Calculated properties

We ran DFT-r2SCAN on Ti₃Co₂Au (P4/mmm, no. 123) and found that its magnetisation μ_0M is 0.35 T and its spin polarisation at the Fermi level is 43 %. We ran DFT-r2SCAN on Mn4GaAl5 (C2/m) and found that its magnetisation μ_0M is 0.89 T and its spin polarisation at the Fermi level is -18 %. When VPd₁₄Zn (P4/mmm, no. 123) is calculated with DFT-r2SCAN, the magnetisation μ_0M is 0.021 T and the spin polarisation at the Fermi level is 33 %. We ran r2SCAN+U on PbPuO4 (Pbcm) and found that its magnetisation μ_0M is 0.26 T. We ran r2SCAN+U on SrMg₃₀CoO₃₂ (P4/mmm, no. 123) and found that its magnetisation μ_0M is 0.057 T. When Ba₂Zn₂Ga₂Cr₇Sn₂O₂₂ (P-3m1, no. 164) is calculated with r2SCAN+U, the magnetisation μ_0M is 0.38 T and the spin polarisation at the Fermi level is 100 %. We ran DFT-r2SCAN on Sr2ZnReO6 (I4/m) and found that its magnetisation μ_0M is 0.094 T and its spin polarisation at the Fermi level is 100 %. We ran DFT-r2SCAN on NbFe₄Pt (F-43m, no. 216) and found that its magnetisation μ_0M is 1.36 T and its spin polarisation at the Fermi level is 2 %. When SrYRh6B4 (Pmmm) is calculated with DFT-r2SCAN, the magnetisation μ_0M is 0.015 T and the spin polarisation at the Fermi level is 8 %. We ran r2SCAN+U on BaCrF7 (P21/c) and found that its magnetisation μ_0M is 0.18 T and its spin polarisation at the Fermi level is 100 %. When Na3Ca2PuO6 (C2/m) is calculated with r2SCAN+U, the magnetisation μ_0M is 0.21 T. When RbAu2F8 (P-1) is calculated with DFT-r2SCAN, the magnetisation μ_0M is 0.067 T and the spin polarisation at the Fermi level is -99 %. We ran r2SCAN+rVV10 on Rb₃La₂NpTe₆ (C2/m, no. 12) and found that its magnetisation μ_0M is 0.097 T. When CuMoBr₆ (R-3, no. 148) is calculated with r2SCAN+U+rVV10, the magnetisation μ_0M is 0.058 T and the spin polarisation at the Fermi level is 100 %. We ran DFT-r2SCAN on Ce₃CuGeS₇ (P6₃, no. 173) and found that its magnetisation μ_0M is 0.13 T. We ran DFT-r2SCAN on V₅NiPt₄ (P4/mmm, no. 123) and found that its magnetisation μ_0M is 0.035 T and its spin polarisation at the Fermi level is 1 %.